Simulation summary

Q: What does r²SCAN give for W2Os5SiB2 in P4/mbm?
A: The volume is 12.4 Å³/atom.